Computed values

Within PBE+D3(BJ), a freestanding sheet of Al₂TeSe (space group R3m, No. 160) (2 ML) (remark: doubtful) is found to have an ionization energy of 5.37 eV.

Within PBE, the (010) surface of Sc2TiSiO7 (space group Cm) (13.1 Å film) is found to have an ionization energy of 6.29 eV.